We ran r2SCAN+rVV10 on CsAuUTe3 [#63] and found that its energy above the convex hull is 0.0 meV/atom, its crystal binding energy relative to isolated atoms is 3.98 eV/atom and its theoretical density is 7.49 g/cm3.
When Rb2NaUS4 [P2/m] is calculated with r2SCAN+rVV10, the magnitude of the spin contribution to the uranium magnetic moment in the presence of SOC is 1.07 μ_B.